Computed values

SrMgIn<sub>2</sub> [P4/mmm, tetragonal] was studied in DFT-r2SCAN, where its unscreened Drude plasma energy equals 6.10 eV, its minimum unscreened ħω_p over polarizations equals 4.14 eV, its first (lowest) plasmon energy equals 10.88 eV, its −Re(ε)/Im(ε) at a wavelength of 633 nm equals 0.98, its percentage of solar radiation absorbed by an opaque slab equals 28 % and its daylight transmittance of a 10 nm film equals 33 %.
Sr<sub>2</sub>Mg<sub>5</sub>In<sub>5</sub> [Pmmm, orthorhombic] was studied in DFT-r2SCAN, where its unscreened Drude plasma energy equals 4.82 eV, its minimum unscreened ħω_p over polarizations equals 4.51 eV, its first (lowest) plasmon energy equals 10.51 eV, its −Re(ε)/Im(ε) at a wavelength of 633 nm equals 0.75, its percentage of solar radiation absorbed by an opaque slab equals 28 % and its daylight transmittance of a 10 nm film equals 24 %.
Mg<sub>2</sub>VIr<sub>3</sub> [Cmmm, orthorhombic] was studied in DFT-r2SCAN, where its unscreened Drude plasma energy equals 1.93 eV, its minimum unscreened ħω_p over polarizations equals 1.30 eV, its first (lowest) plasmon energy equals 19.00 eV, its percentage of solar radiation absorbed by an opaque slab equals 41 %, its daylight transmittance of a 10 nm film equals 13 % and its width of the hyperbolic region equals 0.00 eV.
Sr2MgAg2 [C2/c] was studied in DFT-r2SCAN, where its unscreened Drude plasma energy equals 3.70 eV, its minimum unscreened ħω_p over polarizations equals 3.48 eV, its first (lowest) plasmon energy equals 4.37 eV, its spectral width of the transmission window above the plasmon equals 0.00 eV, its −Re(ε)/Im(ε) at a wavelength of 633 nm equals 1.5 and its percentage of solar radiation absorbed by an opaque slab equals 25 %.
SrAg<sub>5</sub>In [I-4m2, tetragonal] was studied in DFT-r2SCAN, where its unscreened Drude plasma energy equals 4.84 eV, its minimum unscreened ħω_p over polarizations equals 4.58 eV, its −Re(ε)/Im(ε) at a wavelength of 633 nm equals 1.7, its percentage of solar radiation absorbed by an opaque slab equals 25 %, its daylight transmittance of a 10 nm film equals 39 % and its width of the hyperbolic region equals 0.00 eV.
ScNbSi [I4/mmm, tetragonal] was studied in DFT-r2SCAN, where its unscreened Drude plasma energy equals 3.42 eV, its minimum unscreened ħω_p over polarizations equals 2.41 eV, its first (lowest) plasmon energy equals 16.98 eV, its percentage of solar radiation absorbed by an opaque slab equals 43 %, its daylight transmittance of a 10 nm film equals 23 % and its width of the hyperbolic region equals 0.00 eV.
Y<sub>8</sub>SiBi<sub>3</sub>Te<sub>4</sub> [R-3m, rhombohedral] was studied in r²SCAN+rVV10, where its unscreened Drude plasma energy equals 3.81 eV, its first (lowest) plasmon energy equals 1.08 eV, its spectral width of the transmission window above the plasmon equals 0.00 eV, its percentage of solar radiation absorbed by an opaque slab equals 62 %, its daylight transmittance of a 10 nm film equals 40 % and its width of the hyperbolic region equals 0.00 eV.
HfZn<sub>2</sub>Sn [P4/mmm, tetragonal] was studied in DFT-r2SCAN, where its unscreened Drude plasma energy equals 5.94 eV, its minimum unscreened ħω_p over polarizations equals 5.82 eV, its first (lowest) plasmon energy equals 14.95 eV, its percentage of solar radiation absorbed by an opaque slab equals 42 %, its daylight transmittance of a 10 nm film equals 17 % and its width of the hyperbolic region equals 0.00 eV.
Within DFT-r2SCAN, Ba<sub>2</sub>Mg<sub>12</sub>Zn<sub>5</sub> [R-3m, rhombohedral] is found to have an unscreened Drude plasma energy of 3.63 eV, a minimum unscreened ħω_p over polarizations of 3.42 eV, a first (lowest) plasmon energy of 10.27 eV, a −Re(ε)/Im(ε) at a wavelength of 633 nm of 1.0, a percentage of solar radiation absorbed by an opaque slab of 25 % and a daylight transmittance of a 10 nm film of 22 %.
Pt<sub>4</sub>Zn<sub>3</sub>In [I4/mmm, tetragonal] was studied in DFT-r2SCAN, where its unscreened Drude plasma energy equals 7.13 eV, its minimum unscreened ħω_p over polarizations equals 6.30 eV, its first (lowest) plasmon energy equals 14.21 eV, its −Re(ε)/Im(ε) at a wavelength of 633 nm equals 0.39, its percentage of solar radiation absorbed by an opaque slab equals 36 % and its daylight transmittance of a 10 nm film equals 35 %.
Within DFT-r2SCAN, Hf<sub>3</sub>CoCu<sub>2</sub>Al<sub>3</sub> [P-62m, hexagonal] is found to have an unscreened Drude plasma energy of 3.00 eV, a minimum unscreened ħω_p over polarizations of 2.59 eV, a first (lowest) plasmon energy of 16.34 eV, a −Re(ε)/Im(ε) at a wavelength of 633 nm of 0.02, a percentage of solar radiation absorbed by an opaque slab of 45 % and a daylight transmittance of a 10 nm film of 24 %.
Within DFT-r2SCAN, HfNiIr [P6<sub>3</sub>/mmc, hexagonal] is found to have an unscreened Drude plasma energy of 4.43 eV, a minimum unscreened ħω_p over polarizations of 4.21 eV, a first (lowest) plasmon energy of 15.47 eV, a percentage of solar radiation absorbed by an opaque slab of 46 %, a daylight transmittance of a 10 nm film of 22 % and a width of the hyperbolic region of 0.00 eV.
Within DFT-r2SCAN, Hf<sub>3</sub>Pd<sub>2</sub>PtAl<sub>3</sub> [P-6, hexagonal] is found to have an unscreened Drude plasma energy of 1.97 eV, a minimum unscreened ħω_p over polarizations of 1.43 eV, a first (lowest) plasmon energy of 17.63 eV, a percentage of solar radiation absorbed by an opaque slab of 44 %, a daylight transmittance of a 10 nm film of 18 % and a width of the hyperbolic region of 0.00 eV.
Within DFT-r2SCAN, Hf<sub>4</sub>PtAl [I422, tetragonal] is found to have an unscreened Drude plasma energy of 2.83 eV, a minimum unscreened ħω_p over polarizations of 1.94 eV, a first (lowest) plasmon energy of 7.25 eV, a −Re(ε)/Im(ε) at a wavelength of 633 nm of 0.48, a percentage of solar radiation absorbed by an opaque slab of 37 % and a daylight transmittance of a 10 nm film of 29 %.
Within DFT-r2SCAN, protactinium dicarbide [I4/mmm, tetragonal] is found to have an unscreened Drude plasma energy of 5.59 eV, a minimum unscreened ħω_p over polarizations of 4.73 eV, a first (lowest) plasmon energy of 19.38 eV, a percentage of solar radiation absorbed by an opaque slab of 45 %, a daylight transmittance of a 10 nm film of 43 % and a width of the hyperbolic region of 0.00 eV.
Ti4Nb3Sn [P4/mmm] was studied in DFT-r2SCAN, where its unscreened Drude plasma energy equals 3.08 eV, its minimum unscreened ħω_p over polarizations equals 2.62 eV, its first (lowest) plasmon energy equals 18.47 eV, its −Re(ε)/Im(ε) at a wavelength of 633 nm equals 0.20, its percentage of solar radiation absorbed by an opaque slab equals 38 % and its daylight transmittance of a 10 nm film equals 24 %.
CaRh<sub>3</sub>GaGe [P-6m2, hexagonal] was studied in DFT-r2SCAN, where its unscreened Drude plasma energy equals 5.62 eV, its minimum unscreened ħω_p over polarizations equals 3.10 eV, its first (lowest) plasmon energy equals 12.41 eV, its −Re(ε)/Im(ε) at a wavelength of 633 nm equals 0.34, its percentage of solar radiation absorbed by an opaque slab equals 37 % and its daylight transmittance of a 10 nm film equals 31 %.
Within DFT-r2SCAN, Pd6AgAu [P4/mmm] is found to have an unscreened Drude plasma energy of 5.92 eV, a minimum unscreened ħω_p over polarizations of 5.75 eV, a −Re(ε)/Im(ε) at a wavelength of 633 nm of 0.64, a percentage of solar radiation absorbed by an opaque slab of 29 %, a daylight transmittance of a 10 nm film of 26 % and a width of the hyperbolic region of 0.00 eV.
Within DFT-r2SCAN, PdPt<sub>2</sub>Zn<sub>4</sub> [I4/mmm, tetragonal] is found to have an unscreened Drude plasma energy of 4.87 eV, a minimum unscreened ħω_p over polarizations of 3.78 eV, a −Re(ε)/Im(ε) at a wavelength of 633 nm of 0.51, a percentage of solar radiation absorbed by an opaque slab of 33 %, a daylight transmittance of a 10 nm film of 35 % and a width of the hyperbolic region of 0.00 eV.
Within DFT-r2SCAN, Mg<sub>2</sub>Hf<sub>2</sub>Rh<sub>3</sub> [R-3m, rhombohedral] is found to have an unscreened Drude plasma energy of 4.22 eV, a minimum unscreened ħω_p over polarizations of 3.19 eV, a first (lowest) plasmon energy of 13.15 eV, a percentage of solar radiation absorbed by an opaque slab of 44 %, a daylight transmittance of a 10 nm film of 28 % and a width of the hyperbolic region of 0.00 eV.
Within DFT-r2SCAN, Au8Sn3 [C2/m] is found to have an unscreened Drude plasma energy of 5.51 eV, a minimum unscreened ħω_p over polarizations of 4.54 eV, a first (lowest) plasmon energy of 10.13 eV, a −Re(ε)/Im(ε) at a wavelength of 633 nm of 0.74, a percentage of solar radiation absorbed by an opaque slab of 27 % and a daylight transmittance of a 10 nm film of 22 %.
Sc2Ni2Al [Immm] was studied in DFT-r2SCAN, where its unscreened Drude plasma energy equals 4.16 eV, its minimum unscreened ħω_p over polarizations equals 2.31 eV, its first (lowest) plasmon energy equals 14.16 eV, its −Re(ε)/Im(ε) at a wavelength of 633 nm equals 0.04, its percentage of solar radiation absorbed by an opaque slab equals 41 % and its daylight transmittance of a 10 nm film equals 28 %.
Within DFT-r2SCAN, NaCl3 [Pm-3n] is found to have an unscreened Drude plasma energy of 4.63 eV, a first (lowest) plasmon energy of 3.36 eV, a spectral width of the transmission window above the plasmon of 4.53 eV, a −Re(ε)/Im(ε) at a wavelength of 633 nm of 3.5, a percentage of solar radiation absorbed by an opaque slab of 21 % and a daylight transmittance of a 10 nm film of 85 %.
SrLaZn<sub>2</sub> [P4/mmm, tetragonal] was studied in DFT-r2SCAN, where its unscreened Drude plasma energy equals 4.04 eV, its minimum unscreened ħω_p over polarizations equals 2.64 eV, its first (lowest) plasmon energy equals 11.40 eV, its −Re(ε)/Im(ε) at a wavelength of 633 nm equals 0.41, its percentage of solar radiation absorbed by an opaque slab equals 37 % and its daylight transmittance of a 10 nm film equals 27 %.